Calculated properties

- tetragonal CaAu4Ag2 (space group #139): DFT (PBEsol) (remark: without LO-TO splitting) ω_max(Γ) 224 cm^-1
- La6AgGa (space group I4/mmm): PET-OMat-S (machine-learned potential) (remark: without LO-TO splitting) ω_max(Γ) 122 cm^-1
- tetragonal Hg2ZnSTe2 (space group #119): DFT (PBEsol) (remark: without LO-TO splitting) ω_max(Γ) 225 cm^-1
- monoclinic Ga5P3As2 (space group #8): MACE-MPA-0 (machine-learned potential) (remark: without LO-TO splitting) ω_max(Γ) 351 cm^-1
- tetragonal AgCu7 (space group #139): MACE-MPA-0 (machine-learned potential) (remark: without LO-TO splitting) ω_max(Γ) 223 cm^-1
- orthorhombic LaZn5Ga2 (space group #71): DFT (PBEsol) (remark: without LO-TO splitting) ω_max(Γ) 249 cm^-1
- tetragonal Ti2MoAu (space group #123): DFT (PBEsol) (remark: without LO-TO splitting) ω_max(Γ) 309 cm^-1
- tetragonal Hf2TaSi2 (space group #127): PET-OMat-S (machine-learned potential) (remark: without LO-TO splitting) ω_max(Γ) 444 cm^-1